N$_\text{O}$ in O$_9$Pb$_3$Ti$_2$Zr (Pmm2) (1c site at fractional coordinates (0.5, 0, 0.65), growth optimized for forming this defect) was studied in r²SCAN with HSE06 band edges, where its formation energy (E$_F$ = E$_g$/2) equals 2.54 eV.
In on Sn's site in alpha-SnO (P4/nmm) (in the growth that favours it most) was studied in r²SCAN+rVV10 with HSE06 band edges, where its formation energy (E$_F$ = E$_g$/2) equals 0.51 eV.